Q: What does r2SCAN+rVV10 give for a Pt4RaCs(110) slab in No. 216?
A: The work function is 2.6 eV.

Q: What does optB86b-vdW give for ThOSe in P4/nmm?
A: The formation energy is -3.1 eV/atom.